Calculated properties

La2InGa [P4/mmm], (110) surface, 5.4 Å film | r2SCAN+rVV10+SOC (remark: doubtful) | electronic density of states near the Fermi level (within about 0.2 eV): 0.678 states/eV per atom
CoNi3Cu2 [P-3m1, no. 164], (0001) slab, 6.1-Å-thick slab | DFT (r2SCAN) | electronic density of states near the Fermi level (within about 0.2 eV): 0.934 states/eV per atom | spin polarisation near the Fermi level: -81.31 % | maximum local spin moment: 2.154 μB
LuNi [Pnma, no. 62], (0 1 0) slab, 6.0-Å-thick slab | DFT-PBEsol | electronic density of states near the Fermi level (within about 0.2 eV): 0.550 states/eV per atom
CaNiIn2 [Cmcm], (001) surface, 3.8 Å film | HSEsol | electronic density of states near the Fermi level (within about 0.2 eV): 0.791 states/eV per atom
ZrAuGa [Pnma, no. 62], (0 0 1) slab, 11.8-Å-thick slab | DFT-PBEsol | electronic density of states near the Fermi level (within about 0.2 eV): 0.836 states/eV per atom
TlFeSe2 [C2/m, no. 12], (1 0 0) slab, 15.4-Å-thick slab | DFT-PBEsol (remark: not the ground state; doubtful) | electronic density of states near the Fermi level (within about 0.2 eV): 0.633 states/eV per atom
NbRuAu [Cmcm], (100) surface, 7.6 Å film | DFT-PBEsol | electronic density of states near the Fermi level (within about 0.2 eV): 0.921 states/eV per atom
ZrTi2C3 [I4/mmm, no. 139], (1 1 0) slab, 8.9-Å-thick slab | HSEsol | electronic density of states near the Fermi level (within about 0.2 eV): 0.121 states/eV per atom
RuPdGa2 [Fm-3m, no. 225], (1 1 0) slab, 4.3-Å-thick slab | r2SCAN+SOC | electronic density of states near the Fermi level (within about 0.2 eV): 0.559 states/eV per atom
Sc2FeCo3, (10-10) slab, slab thickness of about 8 Å, indexed in the ordered cell, Sc atoms nearest the surface replaced with Zr | DFT-PBEsol | electronic density of states near the Fermi level (within about 0.2 eV): 1.253 states/eV per atom | spin polarisation near the Fermi level: -39.63 % | maximum local spin moment: 1.958 μB
W8Ru [I4/mmm] | DFT (r2SCAN) | electronic density of states near the Fermi level (within about 0.2 eV): 0.714 states/eV per atom
Co6PdNi [P3m1], (11-20) surface, 6.3 Å film | HSEsol (remark: doubtful: the cells may be in different spin or electronic states, so their differences needn't come from the stated change) | electronic density of states near the Fermi level (within about 0.2 eV): 0.178 states/eV per atom | spin polarisation near the Fermi level: 12.75 % | maximum local spin moment: 2.218 μB
Pd5Zn6 [C2/m, no. 12], (1 1 0) slab, 10.5-Å-thick slab | DFT (r2SCAN) | electronic density of states near the Fermi level (within about 0.2 eV): 0.310 states/eV per atom
PtAg2Cu4 [R3m], (11-20) surface, 6.8 Å film | hybrid DFT (HSE06) | electronic density of states near the Fermi level (within about 0.2 eV): 0.304 states/eV per atom
TiPd7 [I4/mmm, no. 139], (1 0 0) slab, 9.7-Å-thick slab | vdW-DF3-opt2 | electronic density of states near the Fermi level (within about 0.2 eV): 0.800 states/eV per atom
MoRu2Ni [Imm2, no. 44], (1 0 0) slab, 4.1-Å-thick slab | DFT-PBEsol (remark: doubtful) | electronic density of states near the Fermi level (within about 0.2 eV): 1.330 states/eV per atom
Sc2RuAl3 [P63/mmc, no. 194], (10-10) slab, 13.7-Å-thick slab | r2SCAN+SOC | electronic density of states near the Fermi level (within about 0.2 eV): 0.685 states/eV per atom
HfAu2Zn [Fm-3m], (110) surface, 9.2 Å film | DFT-PBEsol | electronic density of states near the Fermi level (within about 0.2 eV): 0.580 states/eV per atom
Zr2Ti2VN5 [I4mm, no. 107], (1 1 0) slab, 4.4-Å-thick slab | DFT-PBEsol | electronic density of states near the Fermi level (within about 0.2 eV): 0.624 states/eV per atom
FeIr2 [P-3m1, no. 164], (11-20) slab, 5.3-Å-thick slab | hybrid DFT (HSE06) | electronic density of states near the Fermi level (within about 0.2 eV): 0.567 states/eV per atom | spin polarisation near the Fermi level: 4.82 % | maximum local spin moment: 3.602 μB
stannite Cu2FeSnS4, (1 0 0) slab, 10.8-Å-thick slab | DFT (r2SCAN) (remark: not the ground state) | electronic density of states near the Fermi level (within about 0.2 eV): 0.350 states/eV per atom | spin polarisation near the Fermi level: 54.56 % | maximum local spin moment: 3.419 μB
TiNi5Cu2 [I4/mmm, no. 139], (1 0 0) slab, 3.6-Å-thick slab | v2-sregTM | electronic density of states near the Fermi level (within about 0.2 eV): 1.065 states/eV per atom
Ti6C3O2 [C2/m, no. 12], (1 1 0) slab, 8.7-Å-thick slab | TM | electronic density of states near the Fermi level (within about 0.2 eV): 0.572 states/eV per atom
MgTi2C [R3m, no. 160], (11-20) slab, 7.7-Å-thick slab | DFT (r2SCAN) | electronic density of states near the Fermi level (within about 0.2 eV): 0.790 states/eV per atom
TiVInC [P63mc, no. 186], (11-20) slab, 7.6-Å-thick slab | DFT (r2SCAN) | electronic density of states near the Fermi level (within about 0.2 eV): 0.612 states/eV per atom
Sc3SeS2 [Immm], (100) surface, 7.4 Å film | HSE12s | electronic density of states near the Fermi level (within about 0.2 eV): 0.424 states/eV per atom
Sc3Rh [Pnma], (110) surface, 7.8 Å film | DFT-PBEsol | electronic density of states near the Fermi level (within about 0.2 eV): 1.433 states/eV per atom
TiCo [Pnma, no. 62], (0 1 0) slab, 8.1-Å-thick slab | hybrid DFT (HSE06) | electronic density of states near the Fermi level (within about 0.2 eV): 0.404 states/eV per atom
MgGa2, (0001) slab, about 10 Å thick, with tin in place of the outermost gallium | DFT (LDA) | electronic density of states near the Fermi level (within about 0.2 eV): 0.425 states/eV per atom
La3Pt2NiZnSn2 [Amm2, no. 38], (1 1 0) slab, 7.8-Å-thick slab | hybrid DFT (HSE06) (remark: doubtful: the average over energy may be far from the value at the Fermi level itself, and can even change the other way) | electronic density of states near the Fermi level (within about 0.2 eV): 0.365 states/eV per atom
Au2Ag8Zn [C2/m], (110) surface, 7.8 Å film | r2SCAN+SOC (remark: doubtful) | electronic density of states near the Fermi level (within about 0.2 eV): 0.272 states/eV per atom
Pt3Cu2 [P-3m1, no. 164], (10-10) slab, 9.4-Å-thick slab | DFT (LDA) | electronic density of states near the Fermi level (within about 0.2 eV): 0.986 states/eV per atom